InGa<sub>5</sub>Sb<sub>6</sub> [P3m1, No. 156] by M06-HF -> computed E<sub>g</sub> (direct) 4.956 eV
Hf<sub>2</sub>ZrGa<sub>3</sub> [Cmmm, No. 65], +2.25% biaxial strain in the (001) plane, other dimensions held by r2SCAN -> mean nearest-neighbour distance 2.951 Å, smallest first-neighbour distance of zirconium 2.965 Å, maximum distance from Zr to its first-shell neighbors 3.083 Å
Y<sub>2</sub>MnV<sub>3</sub>Al<sub>4</sub>C<sub>2</sub> [Fmmm, No. 69] by rMS-RPBEl (remark: not the ground state; doubtful: it includes the strain energy of another functional's geometry) -> ΔH<sub>f</sub> -0.35 eV/atom
Mg<sub>2</sub>La<sub>3</sub>Ga [Cmmm, No. 65] by r2SCAN -> EPC constant λ 0.785, electronic mean free path ℓ at 300 K 1.656 nm
CuHg2GaTeS3 [Cm] by HSEsol -> hole eff. mass (directional harmonic avg.) 0.214 m₀, mixing energy relative to CuHg<sub>2</sub>GaTe<sub>4</sub> and CuHg<sub>2</sub>GaS<sub>4</sub> in the I-42m structure 26.41 meV atom⁻¹
ordered Cd<sub>0.25</sub>Hg<sub>0.5</sub>Zn<sub>0.25</sub>Te [Cm, No. 8] by r2SCAN -> computed band gap 0.35 eV
Mg2HgZn2O5 [R3m] by MACE-MPA-0 (machine-learned potential) -> G<sub>H</sub> 33.44 GPa, Young's modulus (Voigt–Reuss–Hill average) 90.66 GPa, C<sub>11</sub> 160.4 GPa, C<sub>12</sub> 75.96 GPa, C<sub>13</sub> 67.05 GPa, C<sub>33</sub> 203.2 GPa
NbZrCN [R3m] by WC -> mean density of states in a window of roughly ±0.2 eV centred on E<sub>F</sub> 0.343 states/eV per atom, average v<sub>F</sub> 6.477 10⁵ m/s
Pb2TiS3Se3 [P3m1] by HSE06+D3(BJ) -> computed band gap 0.38 eV
KTlI<sub>2</sub> [R3m, No. 160], +4.5% uniaxial strain along [11-20], other dimensions held by r2SCAN -> computed E<sub>g</sub> (direct) 3.294 eV
TaMoW<sub>8</sub> [P-1, No. 2] by PBEsol -> ΔH<sub>f</sub> -0.05 eV/atom
BaSrSn2Te4 [P2/m] by OFR2 -> ΔH<sub>f</sub> -1.03 eV/atom